First-principles data

Formula & Space group & Theory & Result \\
\hline
Mo$_{3}$C$_{2}$ & #167 & r2SCAN & volume 11.7 A^3/atom \\
(1 1 0) In$_{2}$SbSe surface & #123 & RPBE & surface energy γ 0.11 J/m² \\
PdSe & #135 & G₀W₀@r²SCAN (with r²SCAN's spin-orbit coupling added) & calculated E$_{g}$^dir (G0W0+SOC) 0.79 eV; calculated difference between the direct and fundamental band gaps (G0W0+SOC) 0.12 eV \\
Y$_{2}$AsP & #166 & r2SCAN & net spin moment 0.00 μ_B/atom \\